First-principles data

tungsten disilicide [I4/mmm, No. 139], F bound to the Si vacancy, F with 1 W and 4 Si neighbors / r2SCAN / closest F-W contact: 2.13 Å / closest F-Si contact: 2.47 Å / d(F–V_Si) with the vacancy at the nearest ideal Si site: 0.54 Å